Simulation summary

When BiMgO₃ (space group #146) is calculated with r2SCAN, the magnetic moment is 0.00 μB per atom. When RbPb2F5 (space group I4/mcm) is calculated with r²SCAN+rVV10, the magnetic moment is 0.00 μB per atom. We ran r2SCAN on Ti3Co5 (space group Im-3m) and found that its magnetic moment is 0.62 μB per atom. We ran r²SCAN+rVV10 on Al2SiS (space group I-42d) and found that its magnetic moment is 0.00 μB per atom. We ran PBEsol on Zr₃Cr₂Ga₆ (space group #59) and found that its magnetic moment is 0.00 μB per atom. When TiPN₃ (space group #15) is calculated with r2SCAN, the magnetic moment is 0.00 μB per atom. Experiment gives Mn2TiO4 (β, Fd-3m) a saturation moment per atom of 0.071 μB. When Mn₂TiO₄ (space group #95) is calculated with r²SCAN+U, the magnetic moment is 0.00 μB per atom. When CoNi₄ (space group #139) is calculated with r2SCAN, the magnetic moment is 0.96 μB per atom.